DFT results

Within DFT-r2SCAN, tetragonal Sc3ZnIn2 intermetallic (P4/mmm, #123) is found to have a stiffness coefficient c11 of 102 GPa, a stiffness coefficient c12 of 60.9 GPa, a stiffness coefficient c13 of 65.7 GPa, a stiffness coefficient c33 of 93.0 GPa, a stiffness coefficient c44 of 70.1 GPa and a stiffness coefficient c66 of 67.0 GPa.
URhAl (P-62m) was studied in DFT-r2SCAN, where its resistivity–mean free path product along the worst axis equals 47.9 ×10⁻¹⁶ Ω m².
Within r2SCAN+rVV10, rhombohedral Eu2SeAt2 (R-3m, #166) is found to have an electron effective mass of 0.53 mₑ.
Within DFT-r2SCAN, tetragonal calcium copper arsenide CaCu2As2 (I4/mmm, #139) is found to have a Re(ε) at 633 nm of -1.6 and an Im(ε) at 633 nm of 8.9.